DFT results

compound, symmetry, method, result
La3FeGaS7, P63, DFT (r2SCAN), electron band mass 6.90 m_0
rhombohedral Ba6Ga5N, R-3c, DFT (r2SCAN), number of 2p electrons per nitrogen atom in filled states 4.7; normalized first moment of the occupied N 2p projected density of states about E_F -2.10 eV